Q: What does SCAN give for the (10-10) facet of Fe2P-type Pt2Ge (d_slab = 5.9 Å) (remark: doubtful: it includes the strain energy of another functional's geometry)?
A: The surface energy is 1.6 J/m².

Task: estimate the PET-OMat-S (machine-learned potential) result for the (110) facet of TiHfCN (P4/mmm) (d_slab = 9.0 Å).
Answer: surface energy 1.2 J/m²

Task: estimate the DFT-r2SCAN result for the (110) surface of rock-salt InP (Fm-3m) (9.8 Å film) (remark: doubtful: it includes the strain energy of another functional's geometry).
Answer: surface energy 0.7 J/m²
When InP (F-43m) is measured, the surface energy is 0.86 J/m² ((110) face, fracture surface energy).

Q: What does DFT-PBEsol give for the (11-20) facet of cobalt aluminide (P-6m2) (d_slab = 8.1 Å)?
A: The surface energy is 2.2 J/m².

Q: What does PET-OMat-S (machine-learned potential) give for the (101) facet of Hf4NiP (P4/mcc) (d_slab = 8.0 Å)?
A: The surface energy is 1.7 J/m².

Q: What does DFT-PBEsol give for the (110) facet of WMoGe2Si2 (P4mm) (d_slab = 9.3 Å) (remark: doubtful: it includes the strain energy of another functional's geometry)?
A: The surface energy is 2.3 J/m².

Task: estimate the revPBE result for the (110) surface of Ti2AgIn (P4mm) (7.0 Å film) (remark: doubtful: it includes the strain energy of another functional's geometry).
Answer: surface energy 1.1 J/m²

Task: estimate the DFT-r2SCAN result for the (010) facet of ordered WGe0.5Si1.5 (Amm2) (d_slab = 9.2 Å).
Answer: surface energy 2.2 J/m²

Task: estimate the EAM (force field) result for the (111) surface of Al3Ni (Pm-3m) (6.7 Å film).
Answer: surface energy 1.3 J/m²

Task: estimate the SevenNet-0 (machine-learned potential) result for the (100) facet of In2GaP3 (I-4m2) (d_slab = 6.1 Å).
Answer: surface energy 0.6 J/m²

Q: What does PET-OMat-S (machine-learned potential) give for the (100) facet of ordered Al0.75In0.25 (I4/mmm) (d_slab = 4.2 Å)?
A: The surface energy is 0.6 J/m².

Task: estimate the DFT-PBEsol result for the (001) surface of AlN (Fm-3m) (18.2 Å film).
Answer: surface energy 1.6 J/m²

Task: estimate the DFT-PBEsol result for the (100) facet of GaInAlN3 (C2/m) (d_slab = 15.0 Å).
Answer: surface energy 2.2 J/m²

Q: What does DFT-PBEsol give for the (100) facet of Ga3AsSb2 (I-4m2) (d_slab = 8.5 Å)?
A: The surface energy is 0.6 J/m².

Q: What does PET-OMat-S (machine-learned potential) give for the (100) facet of ordered PdGe0.5Si0.5 (Pmma) (d_slab = 7.3 Å)?
A: The surface energy is 0.6 J/m².

Q: What does DFT-PBE give for the (101) facet of LaMn2Ge2 (I4/mmm) (d_slab = 7.5 Å) (remark: doubtful: it includes the strain energy of another functional's geometry)?
A: The surface energy is 1.4 J/m².

Task: estimate the PET-MAD-S 1.6 (machine-learned potential) result for the (110) facet of chalcopyrite silver aluminum selenide (d_slab = 6.4 Å).
Answer: surface energy 0.4 J/m²

Task: estimate the DFT-PBE result for the (100) facet of tetragonal zirconium oxysulfide (P4/nmm) (d_slab = 14.4 Å).
Answer: surface energy 0.7 J/m²

Task: estimate the WC result for the (11-20) facet of ZrBeSi (P63/mmc) (d_slab = 9.3 Å) (remark: doubtful: it includes the strain energy of another functional's geometry).
Answer: surface energy 2.5 J/m²

Q: What does DFT-PBEsol give for the (11-20) facet of CeNiAs (P63/mmc) (d_slab = 8.1 Å)?
A: The surface energy is 1.6 J/m².

Q: What does BKS (force field) give for the (100) surface of stishovite (SiO2) (P42/mnm) (12.6 Å film)?
A: The surface energy is 3.0 J/m².
Experiment gives SiO2 (amorphous) a mean surface energy of 0.26 J/m² (296 K, total surface energy, anhydrous, heat of solution).

Q: What does DFT-PBEsol give for the (111) facet of L12 AlFe3 (Pm-3m) (d_slab = 4.2 Å)?
A: The surface energy is 2.3 J/m².

Task: estimate the DFT-PBE result for the (001) surface of α-NaVO3 (C2/c) (5.5 Å film) (remark: doubtful: it includes the strain energy of another functional's geometry).
Answer: surface energy 0.4 J/m²

Q: What does MEAM (force field) give for the (110) facet of L10 iron palladium (P4/mmm) (d_slab = 3.8 Å)?
A: The surface energy is 2.0 J/m².